DFT results

Task: estimate the rev-vdW-DF2 result for ordered SnSe0.5Te0.5 (#38) ((001) in-plane biaxial strain of -1.5%).
Answer: a 4.379 Å, lattice parameter b 4.327 Å, c-axis length 12.13 Å, calculated density 6.417 g/cm³, mean NN distance 2.853 Å and shortest bond length from Te to its first coordination sphere 2.971 Å

Task: estimate the LDA result for AsRuO3 (#160) ((0001) in-plane biaxial strain of -0.8%).
Answer: a 5.487 Å, c-axis length 7.152 Å, calculated density 5.983 g/cm³, mean NN distance 1.882 Å, shortest bond length from Ru to its first coordination sphere 1.971 Å and maximum first-shell bond length around ruthenium 2.038 Å